Calculated properties

We ran r2SCAN+SOC on a neutral Ti-on-Sn antisite in MgTi2Sn (space group P4/mmm) (32-atom cell, from the pure elements) and found that its formation enthalpy is 1.82 eV.
We ran TM on Ca4YSe5 (space group I4/m) and found that its DOS within ~0.4 eV of EF is 0.247 states/eV per atom.
When Ge substituting for Ga in Ta10Ga6N (space group P-31m) (1 in 12) is calculated with PET-OMAD-S (machine-learned potential), the substitution energy E_sub is -0.30 eV.
We ran r²SCAN on the (110) facet of TiTa2Ru4Al (space group P4/mmm) (4.4 Å thick) and found that its WF is 4.58 eV.
We ran HSE06 on neutral antisite As on the Sb sublattice (site 5 of 6) in Ga2Al2AsSb3 (space group Cm) (48-atom supercell, elemental reference states) (remark: doubtful: it includes the strain energy of another functional's geometry) and found that its formation enthalpy is -0.39 eV.
When the (010) facet of ordered MoSi0.5Ge1.5 (space group Cm) (9.8 Å thick) is calculated with r²SCAN, the surface energy σ is 2.23 J m⁻².
We ran MS-PBEl on Ta3NbMn2Ru6 (space group I4mm) and found that its theoretical band gap Eg is 0.00 eV.
We ran rVV10 on a two-dimensional structure of TiSTe (space group P2/m) (1 ML) and found that its ΔHf is -0.94 eV per atom.
We ran HSEsol on In3Al2N4As (space group Cm) and found that its DOS within ~0.4 eV of EF is 0.050 states/eV per atom.
We ran N12 on a Ti-for-Zr substitution in Sc2ZrS3 (space group P63/mmc) (1 out of 6) and found that its DOS within ~0.4 eV of EF is 0.517 states/eV per atom.
We ran SCAN+rVV10 on Pb substituting for Sb in CoNi2Sb (space group P4/mmm) (1 in 8) and found that its DOS within ~0.4 eV of EF is 0.869 states/eV per atom.
When Th3Pt4 (space group R-3) is calculated with r²SCAN, the DOS within ~0.4 eV of EF is 0.618 states/eV per atom.
When the (110) facet of Hf2ZrCo3 (space group P4/mmm) (8.8 Å thick) is calculated with HSE06 (remark: doubtful), the net magnetization is 0.32 μB/atom.
We ran PBEsol on Cu3GaAl2Se6 (space group C2) and found that its G_VRH is 30.08 GPa, its aggregate Young's modulus Y (VRH) is 79.29 GPa and its Poisson's ratio νH in the Hill approximation is 0.318.
When a two-dimensional structure of HfZr2S3Se3 (space group R3) (3L) is calculated with HSE06+D3 (remark: doubtful), the electron affinity χ is 5.11 eV.
We ran LDA on the (110) facet of LiTlSe2 (space group I-42d) (6.3 Å thick) and found that its electron affinity χ is 4.51 eV.
We ran PBEsol on Na2H6N4C4O5F (space group Cm) (close pair) and found that its closest separation of the F atom pair is 2.693 Å.
When O substituting for F (site 4 of 6) in BaBi2F12 (space group P-1) (1 in 24) is calculated with r2SCAN+D3(BJ), the theoretical gap between the highest occupied and lowest unoccupied levels is 2.063 eV.
When BaCa2Al (space group P21/m) is calculated with SOGGA11, the theoretical band gap Eg is 0.00 eV.
We ran r²SCAN on the (100) facet of Au3InSb2 (space group I4/mmm) (7.9 Å thick) and found that its WF is 4.70 eV.
We ran r2SCAN+D4 on the (100) facet of GaAl2PAs2 (space group Immm) (7.2 Å thick) (remark: doubtful) and found that its WF is 5.05 eV.
When the (100) surface of CaPtAl (space group P4/nmm) (10.5 Å film) is calculated with rev-vdW-DF2, the WF is 3.71 eV.
When CoRu3GeSi3 (space group R3) is calculated with HSE06, the DOS within ~0.4 eV of EF is 0.292 states/eV per atom, the spin polarisation of the electronic states near the Fermi level is 65.71 % and the maximum local spin moment is 1.478 Bohr magnetons.
When a neutral O vacancy in Sc3GaO (space group Pm-3m) (40-atom supercell, elemental reference states) is calculated with SevenNet-0 (machine-learned potential), the formation enthalpy is 7.39 eV.